DFT results

c-BAs, point defect Sb_B | DFT (r2SCAN) | distance from the Sb atom to its nearest neighbour, As (charge +2) 2.43 Å | displacement of the Sb atom from the lattice site (charge +2) 0.07 Å | distance from the Sb atom to its nearest neighbour, As (charge +1) 2.46 Å | displacement of the Sb atom from the lattice site (charge +1) 0.02 Å | distance from the Sb atom to its nearest neighbour, As (charge 0) 2.49 Å | displacement of the Sb atom from the lattice site (charge 0) 0.39 Å